DFT results

crystal	space group	case	functional	result
rock-salt indium nitride	#225	point defect O_{i}⁰, 32-atom simulation cell	DFT (PBE)	density of states within about 0.4 eV of the Fermi energy 0.015 states/eV per atom
B2 ScAl	Pm-3m	-	DFT-LDA	density of states within about 0.4 eV of the Fermi energy 0.501 states/eV per atom
WVS2Te2	P3m1	Br substituting for Te (next to 3 W), 25% Br	PBE+D3(BJ)	density of states within about 0.4 eV of the Fermi energy 0.537 states/eV per atom; spin polarisation of the electronic states near the Fermi level -18.05 %; M_tot per cell 1.358 μ_B; maximum site-projected spin moment 0.625 μ_B
PrRu3C2	#191	-	r2SCAN meta-GGA	density of states within about 0.4 eV of the Fermi energy 0.420 states/eV per atom; spin polarisation of the electronic states near the Fermi level 36.25 %; maximum site-projected spin moment 1.983 μ_B